Calculations on ordered Ge$_{0.2}$Si$_{0.8}$C (I-4, #82) with DFT-PBEsol (remark: without LO-TO splitting) yield a highest optical phonon frequency at Γ of 843 cm-1.
Calculations on LaLuAl$_{2}$O$_{6}$ (R32, #155) (+2.4% equibiaxial strain in (0001)) with HSE06@PBE (remark: doubtful: the result may have an error that comes from the set-up or the analysis) yield a calculated lowest direct bandgap of 6.776 eV.
With DFT-PBE, we obtain for SnSi5 (I-4m2) a bulk modulus B of 76 GPa.
With DFT-PBEsol, we obtain for TaSiC$_{2}$ (P6$_{3}$mc, #186) a V/N of 12 Å³/atom.
With DFT (LDA), we obtain for NiO$_{2}$ (nickel dioxide) (P6$_{3}$/mmc, #194) a ΔE (vs. I4/m phase) of -10.83 meV/atom.
With PET-OMAD-S (machine-learned potential), we obtain for CdHg$_{3}$S$_{2}$Se$_{2}$ (P3m1, #156) a lowest optical phonon frequency at Γ (imaginary shown as negative) of 18.14 cm-1.
With optB88-vdW, we obtain for LuAgPF (R3m, #160) (remark: doubtful: it includes the strain energy of another functional's geometry) a formation energy from the elements of -1.6 eV per atom.
Calculations on BaSrHfSnO6 (Pmmm) with TPSS (remark: doubtful: it includes the strain energy of another functional's geometry) yield a formation energy from the elements of -2.9 eV per atom.